At the r²SCAN level, a (001) slab of ClN47W24 (space group C2) (remark: may be polar) shows a surface energy per unit area of 1.44 J/m^2.

At the r²SCAN level, a (0001) slab of Be3CaO4 (space group P-62c) shows a surface energy per unit area of 1.00 J/m^2.

According to r²SCAN, the (0001) surface of Ta12Nb3Hg3N7 (space group P-31m) has a surface energy per unit area of 1.60 J/m^2.

According to r²SCAN, a (111) slab of Ir3Sn7 (space group Im-3m) has a surface energy per unit area of 0.78 J/m^2.